Crystal	Symmetry	Case	Theory	Remark	Calculated largest Eg near the Fermi energy [eV]	Calculated energy gap between occupied and unoccupied states [eV]
Cd6 S1 Se2 Te3	Cm, #8	neutral missing cadmium atom (v_Cd) (site 6 of 6), simulation box of 36 atoms	hybrid DFT (HSE06)	doubtful: the run may have ended in a false, metastable or unconverged electronic or spin state	1.391	0.000
RuSi7Ge8	P-4m2	far pair	hybrid DFT (HSE06)	-	0.584	0.584